HISS gives V_O near the GeO2/Ge(001) interface (1.9 Å into the amorphous GeO2 from interface 1, total charge 0, reaction: Ge-Ge + HF → Ge-F + H-Ge) (remark: one path at one site in one model; the products have a lower arrangement; not checked against measurements) a formation energy of the final state from the neutral site and gas-phase HF of 0.23 eV.

HSE06+D3(BJ) gives an intact Hf-O bond near the interface of amorphous HfO2 on single-layer WS2 (2.2 Å into the amorphous HfO2 from interface 1, total charge 0, reaction: Hf-O + HF → Hf-F + H-O) (remark: one path at one site in one model; not checked against measurements) a formation energy of the final state from the neutral site and gas-phase HF of -1.05 eV.

HISS gives an O vacancy near the interface of HfO2/SiO2 on Si0.75Ge0.25(001) strained to Si (2.6 Å into the amorphous SiO2 from interface 1, the upper (001) face of Si0.75Ge0.25 against SiO2, total charge 0, reaction: among the atoms of Si-Si + HF, a step that breaks F-H and forms Hf-O, O-Hf, Si-H and Si-F) (remark: one path at one site in one model; not checked against measurements) a formation energy of the final state from the neutral site and gas-phase HF of -3.62 eV.